Computed values

| crystal | symmetry | method | remark | ΔEf [eV per atom] |
|---|---|---|---|---|
| InGeO3 | P-31m | r2SCAN-L | doubtful: it includes the strain energy of another functional's geometry | -1.6 |